crystal & space group & case & theory & remark & result & experimental value \\
\hline
SnMoO$_{4}$ & I4$_{1}$/a, #88 & - & HSE06 & - & theoretical band gap 2.4 eV & - \\
Cs$_{3}$MnO$_{4}$ & I$\bar{4}$2m, #121 & - & r²SCAN+U & - & V/N 24 Å3/atom & - \\
F9NdSr3 & P4mm & - & r²SCAN & 4f moments left out & total magnetic moment per atom 0.0 μB/atom & - \\
LiPd$_{3}$H$_{4}$ & Pbam, #55 & (010) facet & r²SCAN & perhaps lowered by a distortion & surface energy 0.8 J/m2 & - \\
Mo$_{2}$Re & P$\bar{3}$m1, #164 & - & r²SCAN+rVV10 & - & total magnetic moment per atom 0.0 μB/atom & - \\
SrPt$_{2}$Al & R$\bar{3}$m, #166 & - & GGA-PBEsol & - & ρ 9.76 g/cm^3; formation energy with respect to competing phases 109 meV per atom; DOS at E$_{F}$ 0.38 per eV per atom & - \\
LiBTe$_{2}$ & I$\bar{4}$2d, #122 & - & r²SCAN+rVV10 & - & E$_{f}$ -0.3 eV per atom & - \\
Ba$_{7}$Ir$_{6}$O$_{19}$ & C2/m, #12 & - & r²SCAN & - & total magnetic moment per atom 0.0 μB/atom & - \\
SnSb$_{2}$Te$_{4}$ & R$\bar{3}$m, #166 & temperature: 600, bands: hse06, doping: 19 & Boltzmann transport with scattering in proportion to the density of states (r²SCAN's bands fitted to HSE06's, with spin-orbit coupling) & - & n-type Seebeck coefficient S (10¹⁹ cm⁻³, 600 K, DOS-proportional scattering) -64 μV/K; thermopower at 600 K for 10¹⁹ cm⁻³ hole doping with a scattering rate proportional to the density of states 76 μV/K & - \\
Ti2CSe & P63/mmc & spin-orbit: if heavy & r²SCAN & - & ρ(300 K) for 8 nm × 8 nm wire (r2SCAN, SOC-corrected where applicable) 48.6 uOhm cm & - \\
ScTi$_{7}$O$_{12}$ & Pca2$_{1}$, #29 & - & r²SCAN & - & theoretical band gap 0.0 eV & - \\
Ag$_{2}$MgAl$_{2}$Se$_{5}$ & P2$_{1}$, #4 & - & r²SCAN+rVV10 & - & V/N 25 Å3/atom & - \\
Cs$_{6}$CdPb$_{8}$ & Pa$\bar{3}$, #205 & - & r²SCAN+rVV10 & - & bulk modulus B$_{0}$ 10 GPa & - \\
LiCuO$_{2}$ & P2$_{1}$/c, #14 & - & HSE06 & - & E$_{f}$ -1.1 eV per atom & - \\
zincblende GaSb & - & - & r²SCAN & - & G-modulus 35 GPa; elastic modulus 86 GPa & shear modulus 35.4 GPa (zincblende, isotropic polycrystal average), Young's modulus 85 GPa (polycrystal, 298 K) \\
BeSnP2 & P3m1 & - & r²SCAN & - & V/N 18 Å3/atom & - \\
BaCaCd2Sn2P4 & R3m & - & r²SCANh & - & E$_{f}$ -0.7 eV per atom & - \\
CdGa$_{2}$GeAs$_{4}$ & Pmn2$_{1}$, #31 & (210) facet & r²SCAN+rVV10 & - & surface energy 0.7 J/m2 & - \\
Zr$_{3}$TiNb$_{2}$N & Fd$\bar{3}$m, #227 & - & r²SCAN & - & ρ 6.99 g/cm^3; formation energy with respect to competing phases 100 meV per atom; cohesive energy 6.14 eV per atom; DOS at E$_{F}$ 0.85 per eV per atom & - \\
Cu2FeAlO4 & Pmn21 & - & r²SCAN+U & - & V/N 11 Å3/atom & - \\
CaMo$_{2}$O$_{4}$ & P$\bar{1}$, #2 & temperature: 900, bands: hse06, carriers: electrons, doping: 19 & strained cells' stresses (r²SCAN) & - & longitudinal modulus used as AMSET input 280 GPa & - \\
Mg3SbAs & P3m1 & - & r²SCAN+rVV10 & - & bulk modulus B$_{0}$ 52 GPa & - \\
Tl$_{8}$Cd$_{3}$Zn$_{9}$Te$_{16}$ & P2, #3 & - & r²SCAN & - & V/N 32 Å3/atom & - \\
KAgAu & Cmcm & - & r²SCAN+rVV10 & - & ρ 7.57 g/cm^3; cohesive energy 2.76 eV per atom; DOS at E$_{F}$ 0.292 per eV per atom & - \\